Q: What does r2SCAN+rVV10 with HSE06 band edges give for the P63mc CdS(10-10)/P-3m1 Nd2O2Se(0001) heterojunction (remark: 4f levels left out)?
A: The valence-band edge of CdS above that of Nd2O2Se is -0.42 eV and the conduction-band edge of CdS above that of Nd2O2Se is -1.21 eV.

Q: What does r2SCAN+rVV10 with HSE06 band edges give for the Pa-3 SrN2O6(111)/P63/mmc MoTe2(0001) heterojunction?
A: The valence-band edge of SrN2O6 above that of MoTe2 is -4.67 eV and the conduction-band edge of SrN2O6 above that of MoTe2 is -0.10 eV.